Crystal  Theory  Remark  ΔE for 2 monomers → dimer, per dimer [eV]
gaseous AlF(CH3)2  HSE06-D3(BJ)//r²SCAN+rVV10  only r2SCAN+rVV10 has a lab check's verdict  -1.92
gaseous InBr3  RPBE//r²SCAN+rVV10  only r2SCAN+rVV10 has a lab check's verdict  -0.63
gaseous GaBr3  RPBE//r²SCAN+rVV10  only r2SCAN+rVV10 has a lab check's verdict  -0.39